Simulation summary

DFT (PBE) predicts that LiBeBr₃ [No. 36] has a net magnetic moment of 0.00 μB per atom.
r²SCAN+rVV10 predicts that Nb₃SiTe₆ [No. 7] (remark: the magnetic order is undecided) has a net magnetic moment of 0.03 μB per atom.
r2SCAN meta-GGA predicts that Ba₅GaBi₂ [No. 140] has a net magnetic moment of 0.00 μB per atom.
DFT (PBE) predicts that AuOCl [R-3] has a net magnetic moment of 0.00 μB per atom.
DFT (PBE) gives V₇S₈ [No. 164] a net magnetic moment of 0.07 μB per atom.
r²SCAN+rVV10 predicts that K₂Zn₃As₃ [No. 189] has a net magnetic moment of 0.00 μB per atom.
DFT (PBE) gives CrMnAs [No. 129] a net magnetic moment of 0.00 μB per atom.
r2SCAN meta-GGA predicts that Cu₃BS₃ [No. 9] has a net magnetic moment of 0.00 μB per atom.